First-principles data

The (010) surface of Cu2CdGeTe3S [Cm] was studied in r²SCAN, where its surface energy per unit area equals 0.46 J/m².

Within r²SCAN, a rhombohedral Ti₅VFe₄(112̄0) slab [R3̄m] is found to have a surface energy per unit area of 2.43 J/m².

Within GGA-PBEsol, the (102) surface of Co2ZnSi [P4/mmm] (no spin) is found to have a surface energy per unit area of 2.05 J/m².

Within r²SCAN, the (01-12) surface of Mn3Ge2 [R-3m] is found to have a surface energy per unit area of 1.17 J/m².

Within r²SCAN, a tetragonal Sr₂RuTaO₆(001) slab [P4/mmm] is found to have a surface energy per unit area of 1.19 J/m².

Within r²SCAN, a stannite Cu₂CdSnS₄(001) slab is found to have a surface energy per unit area of 0.33 J/m².

Within r2SCAN+rVV10, a triclinic In₅Te(010) slab [P1̄] (remark: perhaps lowered by a distortion) is found to have a surface energy per unit area of 0.52 J/m².

Within r²SCAN, the (11-1) surface of KScGe2O6 [C2/c] is found to have a surface energy per unit area of 0.80 J/m².

The (10-17) surface of MgZr3Co8 [R3m] was studied in r²SCAN, where its surface energy per unit area equals 2.29 J/m².

a C-type FeP₃O₉(110) slab was studied in r2SCAN+U (remark: perhaps lowered by a distortion), where its surface energy per unit area equals 1.10 J/m².

a trigonal Ta₄CN(011̄2) slab [P3̄m1] was studied in r²SCAN, where its surface energy per unit area equals 2.31 J/m².

The (01-11) surface of Pt2In3 [P-3m1] was studied in r2SCAN+rVV10, where its surface energy per unit area equals 1.11 J/m².

an orthorhombic Nb₈Fe(012) slab [Fmmm] (non-spin-polarized) was studied in r²SCAN, where its surface energy per unit area equals 2.45 J/m².

The (011̄1) facet of rhombohedral Ga₃O₃(AsO₄) [R3m] was studied in r²SCAN (remark: may be polar), where its surface energy per unit area equals 1.42 J/m².

a tetragonal Sr₂NbO₄(001) slab [I4/mmm] was studied in r²SCAN, where its surface energy per unit area equals 0.87 J/m².

Within r2SCAN+U, the (021) surface of LiCrP2O7 [C2] (remark: may be polar) is found to have a surface energy per unit area of 1.22 J/m².

a hexagonal Sr₄Zn₃Si₅(101̄2) slab [P6̄m2] was studied in r²SCAN, where its surface energy per unit area equals 0.88 J/m².

an orthorhombic Sc₂Cu₃Al₅(021) slab [Cmc2₁] was studied in r²SCAN, where its surface energy per unit area equals 1.62 J/m².

Within r2SCAN+rVV10, an orthorhombic SrBi₂Nb₂O₉(110) slab is found to have a surface energy per unit area of 1.14 J/m².

a hexagonal Sr₃WN₃(112̄0) slab [P6₃/m] was studied in r²SCAN, where its surface energy per unit area equals 0.78 J/m².

Within r²SCAN, a triclinic Bi₄Ta₂O₁₁(100) slab [P1̄] is found to have a surface energy per unit area of 0.55 J/m².

Within r²SCAN, a tetragonal Sc₂Co(211) slab [I4/mcm] is found to have a surface energy per unit area of 1.15 J/m².

The (103) surface of CdIn2GeN4 [I-42m] was studied in r²SCAN, where its surface energy per unit area equals 1.56 J/m².

a cubic ordered Mg₀.₇₅Hg₀.₂₅Te(310) slab [P4̄3m] was studied in r²SCAN, where its surface energy per unit area equals 0.43 J/m².

Within r²SCAN, a monoclinic MgBe₂Se₃(010) slab [Cc] is found to have a surface energy per unit area of 0.52 J/m².

a tetragonal Rb₃PtO₄(001) slab [I4/mmm] was studied in r²SCAN, where its surface energy per unit area equals 0.34 J/m².

Within r²SCAN, the (101) surface of YIr2Ga2 [P4/nmm] is found to have a surface energy per unit area of 1.60 J/m².

a hexagonal TmMn₆Si₆(101̄1) slab [P6/mmm] was studied in r²SCAN, where its surface energy per unit area equals 1.91 J/m².

Within r²SCAN, a monoclinic Ba₂Ru₃O₁₀(111̄) slab [C2/m] is found to have a surface energy per unit area of 0.70 J/m².

Within r²SCAN, a monoclinic Ti₄TaOs(110) slab [C2/m] is found to have a surface energy per unit area of 2.24 J/m².

Within r²SCAN, a monoclinic ZrTi₂O(111̄) slab [Cc] is found to have a surface energy per unit area of 2.09 J/m².

Within r2SCAN+rVV10, a rhombohedral In₂BiTe(101̄7) slab [R3̄m] is found to have a surface energy per unit area of 0.48 J/m².